Calculated properties

With HSE06 (partly with r2SCAN force constants) + T-matrix and Boltzmann transport, we obtain for Cu incorporated on the Ga sublattice (Cu$_\text{Ga}$) in GaN (defect conc. 1E20/cm³, zero charge, 2 unpaired e⁻) (remark: the same calculation in r2SCAN missed its lab check; leaves out scattering by the defect's spin or reorientation; rough, as its electronic state depends on the k-points) a lattice thermal conductivity at 300 K (perpendicular to c) of 109 W/(m K) and a lattice thermal conductivity at 300 K (along c) of 107 W/(m K). Calculations on Si incorporated on the O sublattice (Si$_\text{O}$) in monoclinic Ga$_2$O$_3$ (3-coordinated O site next to two Ga_tet, uncharged, Si off-site in the optimized geometry, [defect] = 1x10^20 cm^-3, orientational average) with HSE06 (partly with r2SCAN force constants) + T-matrix and Boltzmann transport (remark: the same calculation in r2SCAN missed its lab check) yield a lattice thermal conductivity at 300 K (free paths limited by boundaries to 20 nm) of 4.62 W/(m K), a lattice thermal conductivity at 300 K (free paths limited by boundaries to 100 nm) of 7.02 W/(m K) and a lattice thermal conductivity at 300 K (free paths limited by boundaries to 1000 nm) of 10.5 W/(m K). With PBEsol (partly with r2SCAN force constants) + T-matrix and Boltzmann transport, we obtain for Se incorporated on the O sublattice (Se$_\text{O}$) in α-Al$_2$O$_3$ (Se relaxed into a vacancy–Se_i-like complex with q = +4, phonon–electron scattering omitted, directional avg.) (remark: the same calculation in r2SCAN missed its lab check on dopants that give free carriers; the defect's scattering is probably a little low) a lattice thermal conductivity at 300 K (1e17 defects/cm³) of 36.4 W/(m K), a lattice thermal conductivity at 300 K (1e18 defects/cm³) of 36.1 W/(m K), a lattice thermal conductivity at 300 K (1e19 defects/cm³) of 33.1 W/(m K), a lattice thermal conductivity at 300 K (1e20 defects/cm³) of 21.4 W/(m K) and a lattice thermal conductivity at 300 K (1e21 defects/cm³) of 9.59 W/(m K). With r2SCAN + T-matrix and Boltzmann transport, we obtain for Rh on C's site in 4H-SiC in P63mc (4H polytype, quasi-cubic (k) C site, charge -1, Rh relaxed off the site, no free-carrier scattering, 1e20 defects/cm³, averaged over directions) (remark: this method missed its lab check on dopants that give free carriers; the defect's scattering is probably a little low) a lattice thermal conductivity at 300 K (with only the defect's force-constant change) of 244 W/(m K). Calculations on Si incorporated on the O sublattice (Si$_\text{O}$) in ZnInGaO$_4$ in R3m (ordered cell, (1 Zn, 3 In) environment of the O site, charge +4, Si off-site relaxation like a vacancy–interstitial pair, without free-carrier scattering, defect density 1e20 cm⁻³, directional average) with r2SCAN + T-matrix and Boltzmann transport (remark: this method missed its lab check on dopants that give free carriers; the defect's scattering is probably a little low; the real, disordered material conducts heat much less well; rough, as an atom is too loosely held to be harmonic) yield a lattice thermal conductivity at 300 K (free paths limited by boundaries to 20 nm) of 3.73 W/(m K), a lattice thermal conductivity at 300 K (free paths limited by boundaries to 100 nm) of 5.14 W/(m K) and a lattice thermal conductivity at 300 K (free paths limited by boundaries to 1000 nm) of 7.27 W/(m K). With PBEsol (partly with r2SCAN force constants) + T-matrix and Boltzmann transport, we obtain for Ta on Ge's site in diamond-cubic Ge in Fd-3m (charge +1, Ta relaxed off the site, like an interstitial beside a vacancy, no free-carrier scattering, 1e20 defects/cm³) (remark: the same calculation in r2SCAN missed its lab check on dopants that give free carriers; from a small supercell, whose images affect the defect strongly; the host's gap nearly or wholly closes in this functional; the force constants are rough; sensitive to a small gap between the defect's levels) a lattice thermal conductivity at 300 K (with only the defect's mass change) of 35.6 W/(m K) and a lattice thermal conductivity at 300 K (with only the defect's force-constant change) of 20.2 W/(m K). Calculations on Er on Ge's site in zinc-blende GeSi in F-43m (ordered model, charge +1, Er relaxed off the site, no free-carrier scattering, 1e20 defects/cm³) with r2SCAN + T-matrix and Boltzmann transport (remark: this method missed its lab check on dopants that give free carriers; the real, disordered material conducts heat much less well; sensitive to a small gap between the defect's levels) yield a lattice thermal conductivity at 300 K (with only the defect's mass change) of 53.5 W/(m K) and a lattice thermal conductivity at 300 K (with only the defect's force-constant change) of 34.9 W/(m K). Calculations on Sr incorporated on the Zn sublattice (Sr$_\text{Zn}$) in ZnO (charge state 0, orientational average) with PBEsol (partly with r2SCAN force constants) + T-matrix and Boltzmann transport (remark: the same calculation in r2SCAN missed its lab check) yield a lattice thermal conductivity at 300 K (1e17 defects/cm³) of 46.3 W/(m K), a lattice thermal conductivity at 300 K (1e18 defects/cm³) of 45.8 W/(m K), a lattice thermal conductivity at 300 K (1e19 defects/cm³) of 41.7 W/(m K), a lattice thermal conductivity at 300 K (1e20 defects/cm³) of 29.4 W/(m K) and a lattice thermal conductivity at 300 K (1e21 defects/cm³) of 13.4 W/(m K).